Computed values

Crystal	Case	Method	Remark	Fermi level above the 4H-SiC VBM at which charge states -1 and -2 have equal formation energy [eV]
O interstitial near the interface of SiO₂ on the (0001) and (000-1) faces of 4H-SiC, model 3	depth 2.8 Å in the amorphous SiO₂ from interface 1 with the Si-face (0001) 4H-SiC, bonds to 2 Si when charged 0, to 2 Si when charged -2	HISS	one site in one model; the same calculation in HSE06 missed its lab check	2.50